Calculated properties

RPBE predicts that a H adatom on Ni(100) (remark: not checked against measurements) has an adsorption energy from the free atom (negative if bound) of -2.624 eV. HSE06 on r2SCAN+rVV10 geometries gives monoclinic (P21/c) Hf0.5Zr0.5O2 with Y on 6.25% of the cation sites and compensating vacancies on 1.56% of the O sites (stress-free, one quasi-random Hf15Zr15Y2O63 cell) (remark: not checked against measurements) a calculated band gap (counting any defect levels) of 5.2 eV. r2SCAN+rVV10 predicts that a free-standing (010) slab of antipolar orthorhombic (Pbca) HfO2 with 6 cation layers (indices based on a 10.0 × 5.2 × 5.0 Å unit cell, -1.5% in-plane biaxial strain, no adsorbates) (remark: not checked against measurements; the k-mesh can miss a band edge) has an ionisation energy (mean of both faces) of 7.73 eV, an electron affinity (mean of both faces) of 3.65 eV and a calculated band gap (counting any surface states) of 4.1 eV. r2SCAN+rVV10 predicts that an F atom (bonded to Ta; one of 4 alike) of intact adsorbed TaF5 on amorphous Al2O3 with 7.2 OH per nm² (coverage 0.90 per nm²) (remark: one small patch, and a learned potential made the glass; the surface is metastable, as it has a lower form; a bond of the surface opens) has a bond length F-Ta of 1.88 Å and a height above the adsorbate-free surface's top heavy atom of 2.0 Å. CCSD(T)//ωB97X-D3(BJ) predicts that the dissociative attachment process e + SiOBr → O + SiBr⁻ in the gas phase (remark: not checked against measurements) has a thermochemical threshold energy at 0 K of 4.22 eV. HSE06 on r2SCAN geometries predicts that an O atom (neighbours Zn at 1.84 Å (which has 3 O), Zn at 1.96 Å (4 O), Zn at 1.99 Å (3 O), Zn at 2.03 Å (4 O); 1.88 Å from the defect) at an O vacancy (charge 0; the missing O was bonded to 1 In and 4 Zn; nearest metals Zn at 1.7 Å, Zn at 1.7 Å, In at 2.3 Å, Zn at 2.3 Å and Zn at 2.4 Å) in amorphous In-Zn oxide (In:Zn = 1:5) (remark: such values missed their lab check; a learned potential made the glass; it may ionize in a larger cell) has a quadrupole coupling C_Q of ¹⁷O of -2.80 MHz and a field-gradient asymmetry η of 0.36. LAK on r2SCAN geometries gives an In atom (neighbours O at 2.02, 2.05, 2.12 and 2.15 Å; nearest metal Zn at 3.14 Å; 3.97 Å from the defect) at an O vacancy holding one H (charge 0; as H on metal; the missing O was bonded to 2 Ga and 1 Zn; nearest metals Ga at 1.9 Å, Zn at 2.5 Å, Ga at 2.7 Å, Zn at 3.1 Å and Zn at 3.2 Å) in amorphous InGaZnO_x (In/Ga/Zn molar ratio 1/1/2) (remark: not checked against measurements; a learned potential made the glass; the isotropic part lacks core polarization; this form is never the stable one in HSE06) an isotropic ¹¹⁵In hyperfine coupling of 33.0 MHz, a principal ¹¹⁵In hyperfine value (smallest in size) of 31.2 MHz, a principal ¹¹⁵In hyperfine value (middle in size) of 31.9 MHz and a principal ¹¹⁵In hyperfine value (largest in size) of 35.9 MHz. rev-vdW-DF2 gives a layer of atomic O on the Al/Sc-terminated Al3Sc(111) surface (O coverage of 4.6 atoms/nm²) (remark: this method missed its lab check on pure metals) a mean adsorption energy per O atom (O taken from gaseous H2O minus H2, negative if exothermic) of -2.33 eV. rev-vdW-DF2 gives the reaction CH3C(C)C(CH2)(CH3)O* + O* → CH3C(C)C(CH)(CH3)O* + OH* on the Ru(0001) surface (remark: not checked against measurements) a reaction energy (each species adsorbed separately) of 0.65 eV. transition-state theory on r2SCAN+rVV10 predicts that the reaction O-[C3H9Si]* + HfCl4 → O-HfCl3* + [C3H9Si]Cl at a full inhibitor layer of (dimethylamino)trimethylsilane (bound by SiMe3(NMe2) + H* → SiC3H9* + C2H7N; 0.7 per nm²) on SiOCH, modeled as methylated amorphous SiO2 with 2.8 Si-CH3 and 1.4 OH per nm² (A = 1.45 nm², P = 10 Pa) (remark: not checked against measurements; one patch of a glass that a learned potential made; the slab may have a lower form; with estimated vibrations) has a log10 of the net rate per site in s⁻¹, ignoring competing reactions (150 °C) of -10.8, a log10 of the net rate per site in s⁻¹, ignoring competing reactions (250 °C) of -8.7 and a log10 of the net rate per site in s⁻¹, ignoring competing reactions (350 °C) of -7.3. r2SCAN ΔSCF predicts that an In atom (neighbours O at 2.12, 2.14, 2.21 and 2.31 Å; H at 1.80 Å; nearest metal In at 3.14 Å; 1.8 Å from the defect) at an O vacancy holding one H (charge -1; as H on metal; the missing O was bonded to 2 In and 2 Zn; nearest metals In at 2.0 Å, Zn at 2.0 Å, In at 2.5 Å, Zn at 2.8 Å and Ga at 3.6 Å) in amorphous InGaZnO4 (remark: not checked against measurements; a learned potential made the glass; it may ionize in a larger cell; metals trap two of the electrons, and in HSE06 such forms are almost never as stable as charge +1; without the cell's charged background, about 0.2 eV higher per unit of positive charge) has a core-level In 3d binding-energy shift (relative to its element's mean in the defect-free film) of 0.34 eV. HISS + transition-state theory with a kT/h prefactor predicts that normal O site near the interface of an amorphous HfO2 film on amorphous In2O3 (3.7 Å into the amorphous In2O3 from interface 1, total charge +1, reaction: O-H → H on another O, sought towards the channel's middle) (remark: one path at one site in one model; not checked against measurements) has a log10 of the zero-point-corrected reverse rate per second (at 125 °C) of 6.5 and a log10 of the zero-point-corrected reverse rate per second (at 400 °C) of 9.4. r²SCAN predicts that Zr2Be17 (space group R-3m) (r2SCAN structure) has a mean Fermi velocity of 6.58 ×10⁵ m/s. r²SCAN gives an O atom (neighbours In at 2.07 Å (which has 5 O), In at 2.16 Å (6 O), In at 2.20 Å (6 O)) in amorphous In-Ga-Zn oxide (In:Ga:Zn = 5:1:6) (defect-free, quenched sample 2) (remark: not checked against measurements; a learned potential made the glass) an initial-state O 1s binding-energy shift (relative to its element's mean in the defect-free film) of -0.23 eV. r2SCAN+rVV10 gives monoclinic P21/c Hf0.5Zr0.5O2 with 3.12% cation-site Ca doping and 1.56% of O sites vacant for charge compensation (film constrained in plane to the (001) net of the polar phase, biaxially strained by +1%, own lowest-energy orientation, alloy modeled by one Zr16Hf15CaO63 SQS) a mean Born effective charge of Ca of 2.53 e, a mean Born effective charge of Hf of 5.15 e, a mean Born effective charge of Zr of 5.22 e and a mean Born effective charge of O of -2.59 e. RPBE//rev-vdW-DF2 gives CH3CHCH* → CH3CCH* + H* on Mo(110) (remark: no saddle, as the path falls straight to the products; the top lies below the separated reactants or products) an energy of the proposed path's top above the adsorbed reactant of -0.03 eV. HSE06 predicts that Cr substitutional at the Se site of freestanding single-layer 2H-MoSe2 (remark: a hybrid suits the metal reservoir poorly; a lower bound, as the guest's own compounds aren't counted; not checked against measurements) has a formation energy when neutral (Mo-rich, with Cr from bcc Cr) of 2.02 eV and a formation energy when neutral (Se-rich, with Cr from bcc Cr) of 3.18 eV. TASK gives a-Al2O3/a-In3GaZn2O8 interface with a nearby oxygen vacancy (site in the amorphous Al2O3 film, 5.2 Å off interface 2, CN = 3 (Al)) (remark: one site in one model; one charge is only metastable; the defect moves or rebonds away from this site; a lower structure may be missing; the same calculation in HSE06 missed its lab check) a transition level above valence band of amorphous In3GaZn2O8 (+2/+1) of 4.73 eV and a transition level above valence band of amorphous In3GaZn2O8 (+2/0) of 3.64 eV. HISS predicts that a-ZrO2/a-SiO2 interface with a nearby oxygen vacancy (2.0 Å into the amorphous ZrO2 from interface 1, total charge +1, reaction: H in the O vacancy → the vacancy + H on a nearby anion) (remark: one path at one site in one model; the products have a lower arrangement; not checked against measurements) has a reverse barrier of 0.59 eV and a reaction energy (final less initial state) of 2.42 eV. transition-state theory on rev-vdW-DF2//r2SCAN+rVV10 predicts that the reaction Hf(OiPr)4 → Hf(OiPr)3* + OiPr* (Hf(OiPr)4 = tetraisopropoxohafnium) at a full inhibitor layer of acetic acid (bound by AcOH → C2H3O2* + ½ H2; 7.4 per nm²) on clean W(110) (A = 1.48 nm², P = 10 Pa) (remark: not checked against measurements; from a constrained structure, not a true saddle; the final products' energy is unknown; with estimated vibrations) has a log10 of the net rate per site in s⁻¹, ignoring competing reactions (150 °C) of -104.2, a log10 of the net rate per site in s⁻¹, ignoring competing reactions (250 °C) of -85.4 and a log10 of the net rate per site in s⁻¹, ignoring competing reactions (350 °C) of -72.6. LDA predicts that Al-substituted polar orthorhombic Hf0.5Zr0.5O2 with Al on 6.25% of cation sites and 1.56% of the O sites vacant to compensate it (one Hf15Zr15Al2O63 quasi-random supercell as a single-domain (001) film, equibiaxial strain of +1%, Voigt axes set with 1 on the long axis and 3 on the polarization vector counted from the fluorite structure) (remark: not checked against measurements) has an elastic constant C44 of 67 GPa, an elastic constant C55 of 51 GPa and an elastic constant C66 of 97 GPa. ωB97X-D3(BJ) predicts that gaseous BH(CO)⁺ (doublet, cation of: carbonylhydridoboron) has a zero-point energy of 0.454 eV, a lowest harmonic wavenumber of 131 cm-1 and a highest harmonic wavenumber of 2874 cm-1. binary-encounter-Bethe (BEB) theory on Hartree-Fock orbitals with an ωB97M-V threshold predicts that gaseous VO2Br (name: bromodioxovanadium) (remark: not checked against measurements; Hartree-Fock's electronic state may differ from DFT's) has an electron-impact ionization rate coefficient (Maxwellian electrons, kT = 2 eV) of 1.3e-16 m³/s, an electron-impact ionization rate coefficient (Maxwellian electrons, kT = 3 eV) of 1.3e-15 m³/s, an electron-impact ionization rate coefficient (Maxwellian electrons, kT = 5 eV) of 1e-14 m³/s and an electron-impact ionization rate coefficient (Maxwellian electrons, kT = 10 eV) of 5.8e-14 m³/s. ωB97X-D3(BJ) gives gaseous RhCp(CO)(N2)⁺ (doublet, cation of: carbonyl(cyclopentadienyl)(dinitrogen)rhodium) a shortest Rh-C distance (center to ligand) of 1.963 Å, a longest Rh-C distance (center to ligand) of 2.241 Å, a Rh-N distance (center to ligand) of 2.090 Å, a C-Rh-Cp angle of 129 degrees, a C-Rh-N angle of 97 degrees and a Cp-Rh-N angle of 132 degrees. DD-PBE0 on HSE06 geometries predicts that the Si_{N} defect in β-silicon nitride (charge +2, spin 1/2, on the N site with 3 Si at a mean 1.73 Å, about C1 symmetry, nucleus: Si with 3 N at 1.69 to 1.72 Å and 1 Si at 2.21 Å, 2.21 Å from the atom with the most spin) (remark: the isotropic part lacks core polarization) has an isotropic ²⁹Si hyperfine coupling a of -20.6 MHz and an axial ²⁹Si hyperfine coupling b (A∥ = a + 2b) of -4.27 MHz. r2SCAN-D4//ωB97X-D3(BJ) predicts that the gas-phase dissociative electron attachment e⁻ + SnCl2(OEt) → SnCl2 + OEt⁻ (remark: not checked against measurements) has a thermochemical threshold energy at 0 K of -0.16 eV. rev-vdW-DF2 gives the surface reaction chd(ads) → cyclo[CH2CHCHCHCHCH](ads) + H(ads) on Rh(211) (chd: 1,3-cyclohexadiene) (remark: not checked against measurements) a reaction energy (each species adsorbed separately) of -0.32 eV. B3LYP-D4/C-PCM predicts that the GeH2(SiH3)-OH cluster model of SiGe at the second transition state of Ge–O cleavage by F⁻(aq) (3 further explicit waters, etchant at 1 mol/L, associative path; at this point: H transfer) has a Ge-O distance (bond to the leaving group) of 2.242 Å and a magnitude of the imaginary frequency of 308 cm-1. r²SCAN gives Ta substituting for Al at the (112) antiphase boundary in cubic NiAl (nickel monoaluminide) (space group Pm-3m) (1/2[11-1] translation across the fault plane) (remark: not checked against measurements) a segregation energy (on the site nearest the fault plane, negative if bound) of -0.330 eV. harmonic transition-state theory on rev-vdW-DF2 gives the surface reaction cyclo[C(CHCH3)CHCHCHCH]* → cyclo[C(CHCH2)CHCHCHCH]* + H* over the Al-terminated (100) plane of RuAl (remark: this method missed its lab check on barriers) a log10 of the forward rate constant in s⁻¹ (200 °C) of 0.6, a log10 of the forward rate constant in s⁻¹ (300 °C) of 2.8, a log10 of the forward rate constant in s⁻¹ (400 °C) of 4.4, a log10 of the backward rate constant in s⁻¹ (300 °C, per site at unit coverages) of 6.4 and a log10 of the reaction probability per collision from the gas (300 °C) of 0.0. r²SCAN predicts that an O atom (bonded to 3 Ga; 3.19 Å from the defect) at an O vacancy (charge 0; the missing O was bonded to 3 Ga; nearest metals Ga at 1.7 Å, Ga at 1.9 Å, Ga at 3.1 Å, Ga at 3.2 Å and Ga at 3.7 Å) in amorphous Ga2O3 (remark: such values missed their lab check; a learned potential made the glass; includes a lasting rearrangement of the glass) has a quadrupole coupling C_Q of ¹⁷O of 4.78 MHz and a field-gradient asymmetry η of 0.32. LAK on r2SCAN geometries gives hexagonal GaN (P63mc) in which Sn substitutes for 2.08% of the Ga (dopant concentration 9.2×10²⁰ cm⁻³) (periodic dopants in charge state q = 0, undoped lattice parameters from r2SCAN, w/o SOC) (remark: the same calculation in HSE06 missed its lab check) a calculated change in the band gap on doping (between the host-like band edges) of -0.100 eV.